Simulation summary

When CaWO4 [I41/a] (+1.5% uniaxial strain along [001]) is calculated with HSE06, the lowest optical phonon at the zone centre (negative if imaginary) is 81.68 cm⁻¹. We ran PBEsol on KAg2SbSe3S [Cm] and found that its density is 4.977 g/cm³, its mean distance to the nearest neighbour is 2.544 Å, its lattice constant a is 9.566 Å, its lattice constant b is 9.308 Å, its lattice constant c is 6.643 Å and its β of the conventional cell is 133.3 °. We ran TM on Li2MgCl4 [Cmmm] and found that its volume is 18.7 Å³ per atom. We ran PET-MAD-S 1.6 (machine-learned potential) on CsZn4P2As [P4/mmm] and found that its formation energy is -0.42 eV per atom. We ran PBEsol on GePbCSn [Cc] (at 5 GPa) and found that its lowest optical phonon at the zone centre (negative if imaginary) is 43.98 cm⁻¹. We ran r2SCAN on SbAsN6 [R3] (+1% uniaxial strain along [11-20]) and found that its lowest optical phonon at the zone centre (negative if imaginary) is 129.9 cm⁻¹. We ran r2SCAN on Ba2CuAl [R3m] (remark: doubtful) and found that its resistivity from phonons at 300 K (in the basal plane) is 73.37 μΩ cm, its resistivity from phonons at 300 K (along c) is 290.3 μΩ cm, its electron-phonon coupling constant λ is 0.377 and its electrons' mean free path at 300 K is 5.007 nm. When Al2CO [R-3m] is calculated with BEEF-vdW, the theoretical smallest direct gap is 0.800 eV.